- amorphous In-Ga-Zn oxide (In:Ga:Zn = 3:1:1), O atom (bonded to 3 In; to 3 In and 1 Zn without the defect; 3.12 Å from the defect) at an O vacancy (charge 0; the missing O was bonded to 2 In and 1 Zn; nearest metals In at 1.3 Å, In at 2.2 Å, Zn at 2.8 Å, Ga at 3.2 Å and In at 3.5 Å): DFT (r2SCAN) (remark: such values missed their lab check; a learned potential made the glass; includes a lasting rearrangement of the glass) quadrupole coupling C_Q of ¹⁷O 4.04 MHz, field-gradient asymmetry η 0.70
- low-density amorphous InGaZnO4 (5.53 g/cm³), O atom (bonded to 1 In, 1 Ga and 1 Zn at 1.81 to 2.16 Å), defect-free, quenched sample 1: LAK on r2SCAN geometries (remark: such values missed their lab check; a learned potential made the glass; the sign means little, as η is near 1) quadrupole coupling C_Q of ¹⁷O -3.20 MHz
- amorphous InGaZnO_x (In/Ga/Zn molar ratio 4/1/1), O atom (bonded to 3 In and 1 Ga; 2.57 Å from the defect) at an O vacancy holding two H (charge 0; as two H on metals; the missing O was bonded to 4 In; nearest metals In at 2.2 Å, In at 2.2 Å, In at 2.2 Å, In at 2.3 Å and In at 3.7 Å): LAK on r2SCAN geometries (remark: such values missed their lab check; a learned potential made the glass; includes a lasting rearrangement of the glass) quadrupole coupling C_Q of ¹⁷O -2.31 MHz
- amorphous InGaZnO_x (In/Ga/Zn molar ratio 2/1/2), O atom (bonded to 2 In, 1 Ga and 1 Zn; to 1 In, 1 Ga and 1 Zn without the defect; 3.25 Å from the defect) at interstitial H (charge +1; as a hydroxyl; nearest metals Ga at 2.3 Å, Ga at 2.3 Å, Zn at 2.7 Å, In at 2.8 Å and Zn at 3.0 Å): DFT (r2SCAN) (remark: such values missed their lab check; a learned potential made the glass) quadrupole coupling C_Q of ¹⁷O 2.90 MHz, field-gradient asymmetry η 0.44
- amorphous InGaZnO_x (In/Ga/Zn molar ratio 2/1/1), O atom (bonded to 3 In and 1 Zn; 3.78 Å from the defect) at an O vacancy holding one H (charge +1; as H on metal; the missing O was bonded to 1 In, 1 Ga and 1 Zn; nearest metals Ga at 1.8 Å, In at 2.3 Å, Zn at 2.6 Å, Ga at 3.3 Å and Zn at 3.5 Å): LAK on r2SCAN geometries (remark: such values missed their lab check; a learned potential made the glass) quadrupole coupling C_Q of ¹⁷O -2.87 MHz
- amorphous InGaZnO_x (In/Ga/Zn molar ratio 2/3/1), O atom (bonded to 1 In, 1 Ga and 1 Zn; 3.70 Å from the defect) at interstitial H (charge +1; as a hydroxyl; nearest metals Ga at 2.4 Å, Zn at 2.8 Å, In at 2.8 Å, In at 3.4 Å and In at 3.5 Å): HSE06 on r2SCAN geometries (remark: such values missed their lab check; a learned potential made the glass) quadrupole coupling C_Q of ¹⁷O 6.91 MHz
- amorphous In-Ga oxide (In:Ga = 1:1), O atom (bonded to 2 In and 1 Ga; 2.61 Å from the defect) at an O vacancy holding one H (charge -1; as H on metal; the missing O was bonded to 1 In and 2 Ga; nearest metals In at 1.5 Å, Ga at 1.7 Å, Ga at 2.7 Å, Ga at 3.5 Å and In at 3.7 Å): DFT (r2SCAN) (remark: such values missed their lab check; a learned potential made the glass; metals trap two of the electrons, and in HSE06 such forms are almost never as stable as charge +1) quadrupole coupling C_Q of ¹⁷O 4.34 MHz, field-gradient asymmetry η 0.81
- amorphous InGaZnO_x (In/Ga/Zn molar ratio 4/2/3), O atom (bonded to 2 In and 2 Zn at 1.94 to 2.22 Å), defect-free, quenched sample 3: LAK on r2SCAN geometries (remark: such values missed their lab check; a learned potential made the glass) quadrupole coupling C_Q of ¹⁷O -1.49 MHz
- amorphous In-Ga-Zn oxide (In:Ga:Zn = 10:1:1), O atom (bonded to 2 In, 1 Ga and 1 Zn; 3.52 Å from the defect) at an O vacancy (charge +2; the missing O was bonded to 2 In, 1 Ga and 1 Zn; nearest metals Zn at 1.9 Å, In at 2.3 Å, In at 2.5 Å, Ga at 2.5 Å and Ga at 3.6 Å): DFT (r2SCAN) (remark: such values missed their lab check; a learned potential made the glass) quadrupole coupling C_Q of ¹⁷O 2.83 MHz, field-gradient asymmetry η 0.14
- amorphous InGaZnO_x (In/Ga/Zn molar ratio 1/1/4), O atom (bonded to 1 In and 3 Zn; 3.28 Å from the defect) at an O vacancy (charge 0; the missing O was bonded to 4 Zn; nearest metals Zn at 1.5 Å, Zn at 1.8 Å, Zn at 1.9 Å, Zn at 3.2 Å and Zn at 3.3 Å): HSE06 on r2SCAN geometries (remark: such values missed their lab check; a learned potential made the glass) quadrupole coupling C_Q of ¹⁷O 2.09 MHz
- amorphous In-Ga-Zn oxide (In:Ga:Zn = 3:2:1), O atom (bonded to 3 In at 2.02 to 2.26 Å), defect-free, quenched sample 2: LAK on r2SCAN geometries (remark: such values missed their lab check; a learned potential made the glass) quadrupole coupling C_Q of ¹⁷O 3.90 MHz
- amorphous In-Ga mixed oxide with a molar In-to-Ga ratio of 2:1, O atom (bonded to 3 In; 3.15 Å from the defect) at an O vacancy (charge 0; the missing O was bonded to 2 In and 1 Ga; nearest metals In at 1.7 Å, In at 1.7 Å, Ga at 2.6 Å, Ga at 3.1 Å and Ga at 3.3 Å): LAK on r2SCAN geometries (remark: such values missed their lab check; a learned potential made the glass; it may ionize in a larger cell) quadrupole coupling C_Q of ¹⁷O 3.50 MHz